DFT results

| formula | space group | method | elastic constant (C44) [GPa] | elastic constant (C55) [GPa] | elastic constant (C66) [GPa] | elastic constant (C15) [GPa] | elastic constant (C25) [GPa] | elastic constant (C35) [GPa] |
|---|---|---|---|---|---|---|---|---|
| TiGeSe6 | C2/m | r²SCAN+rVV10 | 26.7 | 10.2 | 12.0 | 1.7 | -2.2 | -6.2 |